DFT results

With r²SCAN+rVV10, we obtain for C$_7$H$_7$BO$_3$ in C2/c, No. 15 an electron occupation of the 2p subshell per oxygen atom of 4.8 and an O 2p-band center vs. VBM (occupied states) of -3.64 eV.